Computed values

compound; symmetry; system; theory; theoretical smallest direct gap [eV]
Y2TeSeF2; C2/m; +1% (010) biaxial strain, out-of-plane dimension fixed; DD-RSH-CAM; 2.033